We ran HSE06 hybrid DFT on interstitial Fe in ZnInGaO4 (R3m) (remark: the guest may have taken a host atom's site; this charge state isn't settled) and found that its shortest Fe–O separation, defect charge +3 is 1.84 Å.